Calculations on a neutral Pt-on-Pd antisite (site 7 of 7) in Pt3Pd13 [Amm2] (32-atom cell) with r²SCAN yield a mean outward relaxation of the nearest neighbours around the defect of -0.001 Å and a displacement d_max of the most displaced host atom of 0.011 Å.

Calculations on a cobalt atom occupying a nickel lattice site (Co_Ni) in nickel diphosphide [Pnnm] (1 out of 8) with PET-OMat-S (machine-learned potential) yield an energy of substitution of -0.37 eV.

Calculations on Zn2Au3Pd3Ca8 [Fmm2] with r²SCAN yield a mass density of 5.698 g/cm^3, a ⟨dNN⟩ of 2.868 Å, an a-axis length of 8.197 Å, a lattice constant b of 8.822 Å, a unit cell dimension c of 21.95 Å and an average nearest-neighbor distance around Au (CN = 2) of 2.746 Å.

With MACE-MPA-0 (machine-learned potential), we obtain for the (100) Mn4NbP2 surface [P4_2/mnm] (10.0 Å thick film) an E_surf of 1.95 J m-2.

With MGGAC, we obtain for an antimony atom occupying a cobalt lattice site (Sb_Co) in cubic Laves phase Co2Nb (doped with 6.25% antimony) a DOS near EF (about ±0.4 eV) of 1.308 states/eV per atom.

Calculations on a hafnium atom occupying a niobium lattice site (Hf_Nb) in monoclinic lanthanum niobate (1 out of 4) with SevenNet-l3i5 (machine-learned potential) (remark: doubtful) yield an energy of substitution of -0.29 eV.

With HSE, we obtain for a gallium atom occupying a zinc lattice site (Ga_Zn) in ZnAg2Cl4 [I-4] (1 out of 5) (remark: doubtful: it includes the strain energy of another functional's geometry) an energy of substitution of 1.75 eV.

With HSE, we obtain for a magnesium atom occupying a selenium lattice site (Mg_Se) (site 2 of 2) in gallium selenide [P-6m2] (1 out of 16) (remark: doubtful: it includes the strain energy of another functional's geometry) an energy of substitution of 3.33 eV.

With HSE, we obtain for Fr2AgSbCl6 [Fm-3m] an a-axis length of 10.85 Å.

Calculations on the (110) PtIr3 surface [P4/mmm] (9.6 Å thick film) with r²SCAN+SOC yield a calculated band gap Eg of 0.00 eV.

Calculations on a neutral vacant manganese site (Va_Mn) (site 2 of 3) in WMn3O6 [R3] (40-atom cell, chemical potentials of the pure elements) with r²SCAN yield a formation energy E_f of 2.35 eV.

Calculations on a film, in (010) orientation, of CuAu5 (thickness ≈ 8 Å, indexed as {11-20} in the underlying hexagonal cell) with HSE yield a DOS near EF (about ±0.2 eV) of 0.274 states/eV per atom.

With BEEF-vdW, we obtain for Cu substituting for Pt (site 2 of 4) in Zr2Pt9Sn [P4/mmm] (1 in 18) a DOS near EF (about ±0.4 eV) of 0.309 states/eV per atom.

Calculations on the (110) Al2NP surface [Pmc2_1] (9.0 Å thick film) with HSE yield a calculated Eg (direct) of 2.714 eV.

Calculations on a silicon atom occupying a tin lattice site (Si_Sn) in Sn2Sr3O7 [Cmcm] (doped with 25% silicon) with HSE yield a calculated largest Eg near the Fermi energy of 4.131 eV and a calculated E_gap (HOMO-LUMO) of 4.131 eV.

Calculations on the (10-10) InPd2Ti surface [P6_3/mmc] (3.8 Å thick film) with r²SCAN yield a ⟨dNN⟩ of 2.672 Å, an extent of the slab's atomic coordinates along the surface normal of 2.586 Å and a shortest nearest-neighbor distance of 2.644 Å.

Calculations on an arsenic atom occupying a selenium lattice site (As_Se) in Ga2Se2Te [I4_1md] (1 out of 12) with MACE-MPA-0 (machine-learned potential) yield an energy of substitution of 1.44 eV.

With r²SCAN, we obtain for neutral antisite aluminum on the niobium sublattice (Al_Nb) in D022 niobium trialuminide (cell size N_atoms = 36) a DOS near EF (about ±0.4 eV) of 0.240 states/eV per atom.

With GGA-PBEsol, we obtain for the (001) Er2Mg surface [I4/mmm] (6.6 Å thick film) (remark: doubtful) a DOS near EF (about ±0.2 eV) of 5.446 states/eV per atom and a degree of spin polarisation around EF of -81.69 %.

Calculations on the (001) InCu2Ca surface [Pmma] (7.2 Å thick film) with MGGAC yield a DOS near EF (about ±0.2 eV) of 0.685 states/eV per atom.

Calculations on Rb2SrZn2SeS3 [Cm] with r²SCAN yield a mean shortest distance from S to any other atom of 2.322 Å and a mean shortest distance from Se to any other atom of 2.546 Å.

With HSE, we obtain for CdLiPSe4 [I-4] a calculated band gap Eg of 2.89 eV.

Calculations on a lithium atom occupying a copper lattice site (Li_Cu) in Cu2Pt7 [P-31m] (1 out of 6) with r²SCAN yield an energy of substitution of -1.20 eV.

With r²SCAN, we obtain for the (10-11) surface of Au2Sn3 [R-3c] (5.9 Å film) an E_surf of 0.42 J m-2.